First-principles data

With RPBE on r2SCAN geometries, we obtain for Fe in solid solution in Ir (No. 225) (remark: the same calculation in r2SCAN missed its lab check on differences between solutes) an equilibrium activation energy of diffusion by vacancies, from its most stable site of 3.78 eV.

Calculations on Ti in solid solution in Cu (No. 225) with optB86b-vdW on r2SCAN geometries (remark: the same calculation in r2SCAN missed its lab check on differences between solutes) yield an equilibrium activation energy of diffusion by vacancies, from its most stable site of 1.77 eV.

With optB86b-vdW on r2SCAN geometries, we obtain for Li in solid solution in Ru (No. 194) (remark: the same calculation in r2SCAN missed its lab check on differences between solutes) an equilibrium activation energy of diffusion by vacancies, from its most stable site of 4.61 eV.

Calculations on Co in solid solution in Ti (No. 194) with optB86b-vdW on r2SCAN geometries (remark: the same calculation in r2SCAN missed its lab check on differences between solutes; this route is in doubt) yield an equilibrium activation energy of diffusion by vacancies, from its most stable site of 2.76 eV.